| crystal | space group | method | result |
|---|---|---|---|
| K2 O7 S2 | C2/c | r²SCAN with spin–orbit coupling | valence spin splitting 0.00 meV; valence spin splitting coefficient α 0.00 eV Å; conduction spin splitting 0.00 meV; conduction spin splitting coefficient α 0.00 eV Å |
| F6 Hg1 Si1 | R-3 | r²SCAN with spin–orbit coupling | valence spin splitting 0.00 meV; valence spin splitting coefficient α 0.00 eV Å; conduction spin splitting 0.00 meV; conduction spin splitting coefficient α 0.00 eV Å |
| Mg8 N6 Zn1 | P6_3/mcm | r²SCAN with spin–orbit coupling | valence spin splitting 0.00 meV; valence spin splitting coefficient α 0.00 eV Å; conduction spin splitting 0.00 meV; conduction spin splitting coefficient α 0.00 eV Å |
| glaserite-type Na2BaMg(PO4)2 | P-3m1 | r²SCAN with spin–orbit coupling | valence spin splitting 0.00 meV; valence spin splitting coefficient α 0.00 eV Å; conduction spin splitting 0.00 meV; conduction spin splitting coefficient α 0.00 eV Å |
| Cd1 Cu1 H6 Ir1 | C2 | r²SCAN with spin–orbit coupling | valence spin splitting 49 meV; conduction spin splitting 170 meV |
| BaSrYNbO6 | P-1 | r²SCAN with spin–orbit coupling | valence spin splitting 0.00 meV; valence spin splitting coefficient α 0.00 eV Å; conduction spin splitting 0.00 meV; conduction spin splitting coefficient α 0.00 eV Å |
| C2H2N4O3 | P2_1/c | r²SCAN with spin–orbit coupling | valence spin splitting 0.00 meV; valence spin splitting coefficient α 0.00 eV Å; conduction spin splitting 0.00 meV; conduction spin splitting coefficient α 0.00 eV Å |
| Cd2 Na3 Pa1 S6 | C2/m | r²SCAN with spin–orbit coupling | valence spin splitting 0.00 meV; valence spin splitting coefficient α 0.00 eV Å; conduction spin splitting 0.00 meV; conduction spin splitting coefficient α 0.00 eV Å |
| Br1 Cl2 Mg1 Rb1 | P4/mmm | r²SCAN with spin–orbit coupling | valence spin splitting 0.00 meV; valence spin splitting coefficient α 0.00 eV Å; conduction spin splitting 0.00 meV; conduction spin splitting coefficient α 0.00 eV Å |
| Co2 Sn3 Te3 | R-3 | r²SCAN with spin–orbit coupling | valence spin splitting 0.00 meV; valence spin splitting coefficient α 0.00 eV Å; conduction spin splitting 0.00 meV; conduction spin splitting coefficient α 0.00 eV Å |
| Ca6AsP2I3 | C2/m | r²SCAN with spin–orbit coupling | valence spin splitting 0.00 meV; valence spin splitting coefficient α 0.00 eV Å; conduction spin splitting 0.00 meV; conduction spin splitting coefficient α 0.00 eV Å |
| Ag2 O3 Ti1 | C2/c | r²SCAN with spin–orbit coupling | valence spin splitting 0.00 meV; valence spin splitting coefficient α 0.00 eV Å; conduction spin splitting 0.00 meV; conduction spin splitting coefficient α 0.00 eV Å |